[HSE06 hybrid DFT] BaIr2PdGa4 [R-3m], (11-20) surface, 10.6 Å film: calculated bandgap = 0.00 eV
[MS-PBEl] RhLaMgSi2 [F222]: calculated bandgap = 0.00 eV
[r2SCAN meta-GGA] BaSr3Zn2 [C2/m]: calculated bandgap = 0.00 eV
[HSE06+D3(BJ)] Sn2V2S5Se3 [Cm]: calculated bandgap = 0.00 eV
[optPBE-vdW] PdAu4Ag4 [I4/mmm], (001) surface, 4.0 Å film: calculated bandgap = 0.00 eV
[SCAN0] K2CsOCl [P4/mbm]: calculated bandgap = 2.79 eV
[DFT-LDA] VHf2S4Se2 [C2/m]: calculated bandgap = 0.00 eV
[GGA-PBEsol] CoPrGe3(100) [I4mm], film 4.2 angstroms in thickness (remark: doubtful): calculated bandgap = 0.00 eV